Within r2SCAN shifted to the HSE06 gap, BaHf(PO4)2 [P-3] is found to have a refractive index at long wavelengths of 1.68, an electronic permittivity of 2.82, a refractive index at 589 nm of 1.70, a birefringence at long wavelengths of 0.025, a birefringence at 589 nm of 0.026 and a Abbe number of 61.
VRh<sub>6</sub>Ir [P4/mmm, no. 123] was studied in r2SCAN meta-GGA, where its reflectance (450 nm) equals 77 %, its reflectance (550 nm) equals 77 %, its reflectance (633 nm) equals 76 % and its reflectance (650 nm) equals 76 %.
Within r2SCAN+rVV10, C<sub>10</sub>H<sub>8</sub>CuN<sub>10</sub> [P2<sub>1</sub>/c, no. 14] is found to have a nearest neighbours (N–H) of 1.03 Å, a nearest neighbours (C–H) of 1.08 Å, a nearest neighbours (C–N) of 1.17 Å and a nearest neighbours (Cu–N) of 1.97 Å.
Within r2SCAN+rVV10, C<sub>14</sub>H<sub>15</sub>NO<sub>5</sub> [P-1, no. 2] is found to have a volume of 8.8 Å³ per atom.
Within r2SCAN meta-GGA, Cs<sub>2</sub>SiH<sub>5</sub>F [I4mm, no. 107] is found to have an elastic constant (C11) of 31.7 GPa, an elastic constant (C12) of 12.7 GPa, an elastic constant (C13) of 11.6 GPa, an elastic constant (C33) of 24.1 GPa, an elastic constant (C44) of 7.9 GPa and an elastic constant (C66) of 7.6 GPa.
Within r2SCAN+rVV10, K<sub>2</sub>Ag<sub>2</sub>TiS<sub>4</sub> [P4<sub>2</sub>/mcm, no. 132] is found to have an electron density of states mass of 1.4 m_e, an effective density of conduction states at 300 K of 4.3e+19 per cm³, a distance to the next conduction band of 0.14 eV, a hole mass of 0.69 m_e, a hole density of states mass of 0.75 m_e and an effective density of valence states at 300 K of 1.6e+19 per cm³.
Within r2SCAN meta-GGA, Cu<sub>3</sub>AsSe<sub>4</sub> [Pmn2<sub>1</sub>, no. 31] is found to have a resistivity times mean free path along worst axis of 161 ×10⁻¹⁶ Ω m².
AgCu<sub>3</sub>Cr<sub>4</sub>O<sub>12</sub> [Im-3, no. 204] was studied in r2SCAN+U, where its calculated band gap equals 0.00 eV.